First-principles data

[r2SCAN] LiMnF₄ [#14]: net spin moment = 0.67 μB/atom